Calculated properties

LDA gives a bismuth-on-titanium substitution in r-Al₂Ti (1 of 8 replaced) (remark: doubtful: it includes the strain energy of another functional's geometry) a substitution energy of 3.4 eV.
PBEsol+DMFT predicts that AlFeSc (Amm2) has a largest lasting moment of a d shell in the paramagnet of 1.309 μB and a largest instantaneous moment of a d shell of 2.160 μB.
r²SCAN+SOC predicts that the (100) surface plane of AlLaPtSi₂ (I4mm) (13.0 Å thick film) has a surface energy of 1.1 J/m2.
HSE06 predicts that the (001) surface plane of CCaO₃ (P1̄) (6.2 Å thick film) has an electron affinity of 1.0 eV.
HSE06 gives H substituting for O (site 1 of 4) in SrAl4O7 (C2/c) (1 in 28) a substitution energy of 7.6 eV.
r²SCAN gives a neutral tellurium monovacancy (next to 2 Hg and 2 Mg) in Hg₃MgSe₂Te₂ (Pmm2) (32-atom simulation cell, with respect to the elemental phases) a formation energy of 2.0 eV.
MACE-MPA-0 (machine-learned potential) predicts that the (010) surface plane of LuO₄Y (Cm) (5.4 Å thick film) has a surface energy of 1.3 J/m2.
GAM gives the (10-10) surface of Ti6PtGe2 (P-62m) (12.4 Å film) (remark: doubtful: it includes the strain energy of another functional's geometry) a surface energy of 2.4 J/m2.
r²SCAN predicts that a bromine-on-fluorine substitution (site 1 of 3) in F₅MnSr (C2/c) (1 of 20 replaced) (remark: not the ground state) has a lattice constant a of 9.443 Å, a lattice constant b of 6.513 Å, a lattice constant c of 8.756 Å, a mean distance from the doped site to its 2 nearest neighbours of 2.690 Å and a change in volume per atom of 5.609 %.
HSE06 predicts that the (112̄0) surface plane of Ba₂PtSi (R3m) (8.6 Å thick film) (remark: doubtful: it includes the strain energy of another functional's geometry) has a surface energy of 0.5 J/m2.
HSE12 gives a gallium-on-titanium substitution (3-fold site) in C₅Ti₈ (R3̄m) (1 of 16 replaced) a density of states within about 0.4 eV of the Fermi level of 0.286 states/eV per atom.
GAM predicts that the (100) surface plane of NbO₄V (Cmm2) (6.6 Å thick film) (remark: doubtful: it includes the strain energy of another functional's geometry) has a surface energy of 0.3 J/m2.
HSE06 predicts that the (101̄0) surface plane of Bi₂La₆Zn (P6̄2m) (15.0 Å thick film) has a work function of 2.7 eV.
HSE06 gives the (111) surface of Ca6Mg2O (Fm-3m) (11.7 Å film) a work function of 3.3 eV.
PBEsol gives MoN₈Ta₂W₅ (P1) a density of states within about 0.4 eV of the Fermi level of 0.441 states/eV per atom.
HSE06 gives Cd substituting for Hg in Mg3HgSe4 (Pmn21) (1 in 4) a calculated widest gap near the Fermi level of 2.633 eV and a calculated gap between filled and empty levels of 2.633 eV.
r²SCAN+SOC predicts that the (112̄0) surface plane of Hf₃RhS₆ (R3̄) (12.1 Å thick film) has a calculated band gap of 0.0 eV.
PBEsol predicts that BaF₁₂Mn₂Sr (R3̄m) has an elastic constant C44 of 23.50 GPa, a highest zone-centre vibration of the computed cell of 617.9 cm⁻¹, a largest spin moment on one atom of 2.688 μB, a magnetocrystalline anisotropy (positive for an easy axis) of -0.009 meV/atom, a magnetocrystalline anisotropy per volume (positive for an easy axis) of -0.117 MJ/m³ and an orbital moment of the most magnetic element of -0.022 μB.
r²SCAN+D3(BJ) gives a neutral oxygen monovacancy (site 3 of 4) in As₂Cu₂O₇ (C2/c) (44-atom simulation cell, with respect to the elemental phases) (remark: not the ground state; doubtful: it includes the strain energy of another functional's geometry) a formation energy of 2.0 eV.
PBEsol gives Rb substituting for Cs in CsKMgPb (P21/m) (25% Rb) a calculated gap between filled and empty levels of 0.016 eV.
mBEEF gives BaO₉PbSr₂Zr₂ (P3m1) an electron effective mass of 0.62 m_e.
HSEsol gives the (100) surface plane of BTi (Cmcm) (4.9 Å thick film) a work function of 4.0 eV.
r²SCAN+D3(BJ) predicts that a neutral scandium monovacancy (next to 2 I and 4 S) in a sheet of BrIS₂Sc₂ (36-atom supercell) (remark: doubtful) has a work function of 6.5 eV.
PBEsol predicts that the (100) surface plane of HgTe₃Zn₂ (I4̄m2) (4.4 Å thick film) has a surface energy of 0.2 J/m2.